Computed values

Within r2SCAN, a vacancy–hydrogen defect pair (V_Si–H_i) in Si (charge +1) (remark: such values missed their lab check; one k-point can split like atoms by about 0.3 eV; the frozen core may make Si's shifts 10 to 20% too large) is found to have a Si 2p binding energy shift relative to defect-free bulk in the initial-state approximation (single atom 2.0 Å from the defect centre) of -0.09 eV, a mean initial-state Si 2p binding energy shift of 3 atoms at 2.6 Å from the defect centre, relative to the pristine crystal of 0.70 eV, a mean initial-state Si 2p binding energy shift of 3 atoms at 3.5 Å from the defect centre, relative to the pristine crystal of 0.11 eV, a mean initial-state Si 2p binding energy shift of 6 atoms at 3.8 Å from the defect centre, relative to the pristine crystal of 0.36 eV and a mean initial-state Si 2p binding energy shift of 2 atoms at 4.3 Å from the defect centre, relative to the pristine crystal of 0.21 eV.